DFT results

Zr₂FeP₂ (space group P3̄m1, trigonal) was studied in r2SCAN+rVV10, where its formation energy per atom equals -1.19 eV per atom.
SrMnGa₂Ge (space group P4/nmm, tetragonal) was studied in r2SCAN, where its theoretical band gap equals 0.00 eV.
MnRh₂Se₄ (space group Fd3̄m, cubic) was studied in r2SCAN+rVV10, where its largest site-resolved magnetic moment equals 4.09 μB, its magnetic polarization J equals 0.00 T and its ferromagnetic stabilization energy relative to the lowest competing magnetic order equals -83 meV per magnetic atom.
Ca₂Ni₃As₄ (space group P4mm, tetragonal) was studied in r2SCAN, where its density equals 5.83 g/cm3, its formation energy ΔEcp relative to the most competing phases equals 24 meV/atom, its cohesive energy per atom equals 4.03 eV per atom and its DOS at the Fermi level equals 0.52 per eV per atom.